{"compound": "YZr2Rh", "space_group": "P4mm", "method": "DFT (r2SCAN)", "partial DOS of Y 4d states at EF per eV and Y atom": 0.94, "partial DOS of Zr 4d states at EF per eV and Zr atom": 0.80, "partial DOS of Rh 4d states at EF per eV and Rh atom": 0.57}
{"compound": "Ta3B4", "space_group": "Immm", "method": "DFT (r2SCAN)", "partial DOS of Ta 5d states at EF per eV and Ta atom": 0.46, "partial DOS of B 2p states at EF per eV and B atom": 0.070}
{"compound": "BaCu5Si2", "space_group": "Immm", "method": "DFT (r2SCAN)", "partial DOS of Ba 5d states at EF per eV and Ba atom": 0.55, "partial DOS of Cu 3d states at EF per eV and Cu atom": 0.087, "partial DOS of Si 3p states at EF per eV and Si atom": 0.33}
{"compound": "LaYCo2Ge2C", "space_group": "Cm", "method": "DFT (r2SCAN)", "partial DOS of C 2p states at EF per eV and C atom": 0.18}
{"compound": "Ba2Ca3Al3Ge4", "space_group": "P-62m", "method": "DFT (r2SCAN)", "partial DOS of Ba 5d states at EF per eV and Ba atom": 1.08, "partial DOS of Ca 3d states at EF per eV and Ca atom": 0.55, "partial DOS of Al 3p states at EF per eV and Al atom": 0.63, "partial DOS of Ge 4s states at EF per eV and Ge atom": 0.027, "partial DOS of Ge 4p states at EF per eV and Ge atom": 0.33}
{"compound": "La3Ga2Ge3", "space_group": "I4cm", "method": "DFT (r2SCAN)", "partial DOS of La 5d states at EF per eV and La atom": 0.47, "partial DOS of La 4f states at EF per eV and La atom": 0.11, "partial DOS of Ga 4s states at EF per eV and Ga atom": 0.056, "partial DOS of Ga 4p states at EF per eV and Ga atom": 0.23, "partial DOS of Ge 4s states at EF per eV and Ge atom": 0.013, "partial DOS of Ge 4p states at EF per eV and Ge atom": 0.44}
{"compound": "Y8Ge3AsTe4", "space_group": "R-3m", "method": "r²SCAN+rVV10", "partial DOS of Y 4d states at EF per eV and Y atom": 0.27, "partial DOS of Ge 4s states at EF per eV and Ge atom": 0.001, "partial DOS of Ge 4p states at EF per eV and Ge atom": 0.067, "partial DOS of As 4s states at EF per eV and As atom": 0.001, "partial DOS of As 4p states at EF per eV and As atom": 0.034, "partial DOS of Te 5s states at EF per eV and Te atom": 0.001}
{"compound": "LaAg8Ga4", "space_group": "I4/mmm", "method": "DFT (r2SCAN)", "partial DOS of La 5d states at EF per eV and La atom": 1.02, "partial DOS of La 4f states at EF per eV and La atom": 0.073, "partial DOS of Ag 4d states at EF per eV and Ag atom": 0.052, "partial DOS of Ga 4s states at EF per eV and Ga atom": 0.075, "partial DOS of Ga 4p states at EF per eV and Ga atom": 0.35}
{"compound": "Y5ZrZn6", "space_group": "Cmmm", "method": "DFT (r2SCAN)", "partial DOS of Y 4d states at EF per eV and Y atom": 1.06, "partial DOS of Zr 4d states at EF per eV and Zr atom": 1.05, "partial DOS of Zn 3d states at EF per eV and Zn atom": 0.016}
{"compound": "Y6InGa2", "space_group": "Immm", "method": "DFT (r2SCAN)", "partial DOS of Y 4d states at EF per eV and Y atom": 0.61, "partial DOS of In 5s states at EF per eV and In atom": 0.012, "partial DOS of In 5p states at EF per eV and In atom": 0.093, "partial DOS of Ga 4s states at EF per eV and Ga atom": 0.009, "partial DOS of Ga 4p states at EF per eV and Ga atom": 0.18}
{"compound": "Sc4AgIn", "space_group": "C2/m", "method": "DFT (r2SCAN)", "partial DOS of Sc 3d states at EF per eV and Sc atom": 0.53, "partial DOS of Ag 4d states at EF per eV and Ag atom": 0.058, "partial DOS of In 5s states at EF per eV and In atom": 0.018, "partial DOS of In 5p states at EF per eV and In atom": 0.23}
{"compound": "Ti3PdIn2", "space_group": "P4/mmm", "method": "DFT (r2SCAN)", "partial DOS of Ti 3d states at EF per eV and Ti atom": 0.75, "partial DOS of Pd 4d states at EF per eV and Pd atom": 0.25, "partial DOS of In 5s states at EF per eV and In atom": 0.012, "partial DOS of In 5p states at EF per eV and In atom": 0.093}
{"compound": "MgAg8Sn2", "space_group": "Immm", "method": "DFT (r2SCAN)", "partial DOS of Ag 4d states at EF per eV and Ag atom": 0.046, "partial DOS of Sn 5s states at EF per eV and Sn atom": 0.082, "partial DOS of Sn 5p states at EF per eV and Sn atom": 0.64}
{"compound": "BiPd2Te2", "space_group": "P6_3/mmc", "method": "r²SCAN+rVV10", "partial DOS of Bi 6s states at EF per eV and Bi atom": 0.053, "partial DOS of Bi 6p states at EF per eV and Bi atom": 0.28, "partial DOS of Pd 4d states at EF per eV and Pd atom": 0.30, "partial DOS of Te 5s states at EF per eV and Te atom": 0.026, "partial DOS of Te 5p states at EF per eV and Te atom": 0.65}
{"compound": "Y2Ni17", "space_group": "R-3m", "method": "DFT (r2SCAN)", "partial DOS of Y 4d states at EF per eV and Y atom": 0.22, "partial DOS of Ni 3d states at EF per eV and Ni atom": 1.04}
{"compound": "YCo2Ga2", "space_group": "P4/nmm", "method": "DFT (r2SCAN)", "partial DOS of Y 4d states at EF per eV and Y atom": 0.57, "partial DOS of Co 3d states at EF per eV and Co atom": 0.97, "partial DOS of Ga 4s states at EF per eV and Ga atom": 0.043, "partial DOS of Ga 4p states at EF per eV and Ga atom": 0.33}
{"compound": "Ca6PdAg2", "space_group": "Immm", "method": "DFT (r2SCAN)", "partial DOS of Ca 3d states at EF per eV and Ca atom": 0.54, "partial DOS of Pd 4d states at EF per eV and Pd atom": 0.092, "partial DOS of Ag 4d states at EF per eV and Ag atom": 0.027}
{"compound": "La2NiSnN", "space_group": "P21/m", "method": "DFT (r2SCAN)", "partial DOS of La 5d states at EF per eV and La atom": 0.21, "partial DOS of La 4f states at EF per eV and La atom": 0.048, "partial DOS of Ni 3d states at EF per eV and Ni atom": 0.53, "partial DOS of Sn 5s states at EF per eV and Sn atom": 0.016, "partial DOS of Sn 5p states at EF per eV and Sn atom": 0.47, "partial DOS of N 2p states at EF per eV and N atom": 0.091}
{"compound": "Sc3Ge", "space_group": "P42/n", "method": "DFT (r2SCAN)", "partial DOS of Sc 3d states at EF per eV and Sc atom": 1.05, "partial DOS of Ge 4s states at EF per eV and Ge atom": 0.011, "partial DOS of Ge 4p states at EF per eV and Ge atom": 0.13}
{"compound": "Nb6VGa", "space_group": "Pm-3", "method": "DFT (r2SCAN)", "partial DOS of Nb 4d states at EF per eV and Nb atom": 0.81, "partial DOS of V 3d states at EF per eV and V atom": 0.95, "partial DOS of Ga 4s states at EF per eV and Ga atom": 0.033, "partial DOS of Ga 4p states at EF per eV and Ga atom": 0.14}
{"compound": "SrAu4Cd2", "space_group": "I4/mmm", "method": "DFT (r2SCAN)", "partial DOS of Sr 4d states at EF per eV and Sr atom": 0.38, "partial DOS of Au 5d states at EF per eV and Au atom": 0.038, "partial DOS of Cd 4d states at EF per eV and Cd atom": 0.005}
{"compound": "Ca2Ag5Al4", "space_group": "Fmmm", "method": "DFT (r2SCAN)", "partial DOS of Ca 3d states at EF per eV and Ca atom": 0.46, "partial DOS of Ag 4d states at EF per eV and Ag atom": 0.055, "partial DOS of Al 3p states at EF per eV and Al atom": 0.46}
{"compound": "CaVMnP2", "space_group": "I-4m2", "method": "DFT (r2SCAN)", "partial DOS of Ca 3d states at EF per eV and Ca atom": 0.18, "partial DOS of V 3d states at EF per eV and V atom": 0.95, "partial DOS of Mn 3d states at EF per eV and Mn atom": 0.42, "partial DOS of P 3p states at EF per eV and P atom": 0.12}
{"compound": "Mo2FeCo3", "space_group": "P63/mmc", "method": "DFT (r2SCAN)", "partial DOS of Mo 4d states at EF per eV and Mo atom": 1.11, "partial DOS of Fe 3d states at EF per eV and Fe atom": 0.50, "partial DOS of Co 3d states at EF per eV and Co atom": 1.02}